[PET-OMat-S (machine-learned potential)] Zn2TeS (space group Pmc21): energy of mixing from ZnS and ZnTe in the P63mc structure = 42.73 meV/atom